Crystal	Space group	System	lab value	Theory	Remark	Result
GdYSb2	R-3m	neutral yttrium vacancy defect, 28-atom simulation cell, with respect to the elemental phases	-	GGA-PBE	-	formation energy 4.81 eV
niobium subcarbide	P-3m1	(11-20) slab, thickness t = 4.7 Å	-	LDA	-	near-Fermi-level density of states (DOS, window half-width ≈ 0.2 eV) 0.862 states/eV per atom
Al6PAs5	Pm	-	-	GGA-PBEsol	-	computed largest gap near EF 1.229 eV; computed energy gap between occupied and unoccupied states 1.229 eV
W2S3Te	Pmc2_1	2D sheet, layer number N = 1	-	r²SCAN+rVV10	doubtful	electron affinity χ 3.34 eV
Pb2SeTe	R-3m	(11-20) slab, thickness t = 4.5 Å	-	PET-OMat-S (machine-learned potential)	-	E_surf 0.17 J m-2
Ni3Fe	I4/mmm	(100) slab, thickness t = 7.1 Å	-	LDA	-	E_surf 3.32 J m-2
Sn3Si5C4Ge4	P3m1	neutral tin vacancy defect (next to 3 C), 48-atom simulation cell, with respect to the elemental phases	-	LDA	doubtful: it includes the strain energy of another functional's geometry	formation energy 2.14 eV
wurtzite indium(III) antimonide	-	(10-10) slab, thickness t = 4.0 Å	InSb (cubic, F-43m): electron affinity = 4.59 eV	LDA	-	electron affinity χ 3.94 eV